{"formula": "trigonal Au3Cu3Sn5In", "sg": "P3m1", "xc": "LAK", "remark": "doubtful: it includes the strain energy of another functional's geometry", "formation energy per atom [eV per atom]": 0.05}
{"formula": "monoclinic CoTiNi2Ge4", "sg": "Pm", "xc": "PET-OMat-S (machine-learned potential)", "compression modulus [GPa]": 117}